Calculated properties

When holes in rock-salt CdS (Fm-3m) is calculated with r2SCAN + spin-orbit coupling (remark: The undoped crystal's own electrons and holes change the coefficient by 10 μV/K or more up to 10¹⁸ per cm³ at 600 K and up to 10¹⁹ at 900 K, and the second set's often at heavier doping and lower temperature too. Those values, of which some even have their sign reversed, hang on the gap, and on giving electrons and holes the same relaxation time. r2SCAN usually makes a gap too narrow. HSE06 gives these bands a gap of 1.23 eV), the S (900 K, doping 1e+18 cm⁻³) is -14 μV/K, the S (900 K, doping 1e+19 cm⁻³) is 470 μV/K, the S (900 K, doping 1e+20 cm⁻³) is 439 μV/K and the S (900 K, doping 1e+21 cm⁻³) is 243 μV/K.

We ran r2SCAN + spin-orbit coupling on positive charge carriers (holes) in SnSr₃Se₄ (Pmm2) (remark: The undoped crystal's own electrons and holes change the coefficient by 10 μV/K or more up to 10¹⁸ per cm³ at 900 K, and the second set's often at heavier doping and lower temperature too. Those values hang on the gap, and on giving electrons and holes the same relaxation time. r2SCAN usually makes a gap too narrow. HSE06 gives these bands a gap of 0.98 eV) and found that its S (900 K, doping 1e+18 cm⁻³) is 466 μV/K, its S (900 K, doping 1e+19 cm⁻³) is 349 μV/K, its S (900 K, doping 1e+20 cm⁻³) is 169 μV/K and its S (900 K, doping 1e+21 cm⁻³) is 64 μV/K.

We ran HSE06 + spin-orbit coupling on positive charge carriers (holes) in ZnSrBaP₂ (Cmc2₁) and found that its S (900 K, doping 1e+18 cm⁻³) is 656 μV/K, its S (900 K, doping 1e+19 cm⁻³) is 460 μV/K, its S (900 K, doping 1e+20 cm⁻³) is 273 μV/K and its S (900 K, doping 1e+21 cm⁻³) is 112 μV/K.

When holes in HgCd2O3 (Imm2) is calculated with r2SCAN + spin-orbit coupling (remark: The undoped crystal's own electrons and holes change the coefficient by 10 μV/K or more up to 10²⁰ per cm³ at 300 K, up to 10²⁰ at 600 K and up to 10²¹ at 900 K, and the second set's often at heavier doping and lower temperature too. Those values, of which some even have their sign reversed, hang on the gap, and on giving electrons and holes the same relaxation time. r2SCAN usually makes a gap too narrow. HSE06 gives these bands a gap of 0.29 eV), the S (900 K, doping 1e+18 cm⁻³) is -53 μV/K, the S (900 K, doping 1e+19 cm⁻³) is -47 μV/K, the S (900 K, doping 1e+20 cm⁻³) is 16 μV/K and the S (900 K, doping 1e+21 cm⁻³) is 190 μV/K.

We ran r2SCAN + spin-orbit coupling on electrons in the conduction band of ordered Hg₀.₅Cd₀.₅Te (Cm) (remark: The undoped crystal's own electrons and holes change the coefficient by 10 μV/K or more up to 10¹⁸ per cm³ at 600 K and up to 10¹⁸ at 900 K, and the second set's often at heavier doping and lower temperature too. Those values hang on the gap, and on giving electrons and holes the same relaxation time. r2SCAN usually makes a gap too narrow. HSE06 gives these bands a gap of 0.45 eV) and found that its S (900 K, doping 1e+18 cm⁻³) is -106 μV/K and its S (900 K, doping 1e+19 cm⁻³) is -107 μV/K.

When electrons in the conduction band of NaC₃H₂O₃N₃·H₂O (P-1) is calculated with HSE06 + spin-orbit coupling (remark: The electrons are so heavy that they may hop rather than move in bands, which the calculation assumes), the S (900 K, doping 1e+18 cm⁻³) is -770 μV/K, the S (900 K, doping 1e+19 cm⁻³) is -572 μV/K, the S (900 K, doping 1e+20 cm⁻³) is -374 μV/K and the S (900 K, doping 1e+21 cm⁻³) is -177 μV/K.

When electrons in the conduction band of CsTh₂P₃O₁₂ (C2/c) is calculated with HSE06 + spin-orbit coupling (remark: The electrons are so heavy that they may hop rather than move in bands, which the calculation assumes), the S (900 K, doping 1e+18 cm⁻³) is -848 μV/K, the S (900 K, doping 1e+19 cm⁻³) is -650 μV/K, the S (900 K, doping 1e+20 cm⁻³) is -451 μV/K and the S (900 K, doping 1e+21 cm⁻³) is -250 μV/K.

We ran HSE06 + spin-orbit coupling on electrons in Ba4SrAu2O8 (I4/mmm) and found that its S (900 K, doping 1e+18 cm⁻³) is -629 μV/K, its S (900 K, doping 1e+19 cm⁻³) is -431 μV/K, its S (900 K, doping 1e+20 cm⁻³) is -241 μV/K and its S (900 K, doping 1e+21 cm⁻³) is -94 μV/K.